First-principles data

1. CH3C(CH3)CH3* dissociation to CH3C(CH2)CH3* + H* at the (0001) surface of ruthenium: rev-vdW-DF2 (remark: not checked against measurements) surface reaction energy ΔE, each adsorbate in its own cell -0.81 eV
2. α-cristobalite SiO2(101) with 4.9 single silanols per nm², reaction O-SiH3* + H → O-SiH2* + H2 (hydrogen abstraction by a radical; following O-H* + SiH3(NiPr2) → O-SiH3* + HNiPr2; the grafted Si is bonded to one O of the surface), 1.63 nm² cell: RPBE//r2SCAN+rVV10 (remark: not checked against measurements) ΔE from infinitely separated reactants to infinitely separated products -0.68 eV, reaction energy from isolated reactants to adsorbed products (before desorption) -0.65 eV, desorption energy of the gas-phase product -0.04 eV
3. CH3CH* dissociation to CH3C* + H* at the (110) surface of molybdenum: RPBE//rev-vdW-DF2 (remark: not checked against measurements) surface reaction energy ΔE, each adsorbate in its own cell -0.84 eV
4. CH3CH + O → CH2CH + OH reaction with all species adsorbed on Co(0001): r2SCAN+rVV10//rev-vdW-DF2 (remark: not checked against measurements) surface reaction energy ΔE, each adsorbate in its own cell -0.12 eV
5. the reaction CH2CO* → CH2* + CO* on Ir(211): r2SCAN+rVV10//rev-vdW-DF2 (remark: not checked against measurements) surface reaction energy ΔE, each adsorbate in its own cell -1.44 eV
6. SiBr3I* dissociation to SiBr2I* + Br* over the hexagonal MoSi2(10-11) surface with Si termination: r2SCAN+rVV10//rev-vdW-DF2 (remark: not checked against measurements; the surface itself rearranges) surface reaction energy ΔE, each adsorbate in its own cell -1.49 eV
7. the reaction SiClCH2CHCH2* → SiCH2CHCH2* + Cl* on Si-terminated NiSi2(111): rev-vdW-DF2 (remark: not checked against measurements) surface reaction energy ΔE, each adsorbate in its own cell -0.04 eV
8. Si(111) with one H bonded to every outermost Si atom, etch step (*Si)2SiF2 + F(g) → (*Si)SiF3 + *Si• (F• breaking the Si-Si back bond; once the site has reacted with 1 HF), 1.15 nm^2 surface supercell: RPBE//r2SCAN+rVV10 (remark: not checked against measurements; the path was followed in a higher electronic state) product energy with respect to the separated reactants -3.75 eV
9. reaction Ti(cyclo[CCHCHCHCH])* → Ti* + cyclo[CCHCHCHCH]* on Si-terminated C54-TiSi2(111): RPBE//rev-vdW-DF2 (remark: this method puts whole depositions too far uphill; the surface itself rearranges) surface reaction energy ΔE, each adsorbate in its own cell 1.70 eV
10. cyclo[CH2CH2CH2CH2CH]* + * → cyclo[CH2CH2CH2CHCH]* + H* over W(110): r2SCAN+rVV10//rev-vdW-DF2 (remark: not checked against measurements) surface reaction energy ΔE, each adsorbate in its own cell -0.84 eV
11. hydroxylated α-Al2O3(0001), with 15.3 bridging OH per nm², reaction O-AlMe2* + O3 → O-AlMe(CH2-OOOH)* (oxidant's insertion; following O-H* + AlMe3 → O-AlMe2* + CH4; the grafted Al is bonded to one O and one OH of the surface), 1.37 nm² cell: rev-vdW-DF2//r2SCAN+rVV10 (remark: not checked against measurements; other bonds change too) E_rxn (product vs. separated reactants) -2.36 eV
12. reaction Co(Cp)* + H* → Co* + CpH* on Co/Si-terminated CoSi(100): RPBE//rev-vdW-DF2 (remark: this method puts whole depositions too far uphill) surface reaction energy ΔE, each adsorbate in its own cell 1.51 eV